Simulation summary

Calculations on KCaNi4As4 (space group P4/mmm) with r2SCAN+rVV10 yield a theoretical density of 5.69 g/cm^3, an energy above the convex hull of competing phases of 19 meV per atom, a cohesion energy of 4.07 eV/atom and an electronic density of states at the Fermi level N(EF) of 0.58 per eV per atom.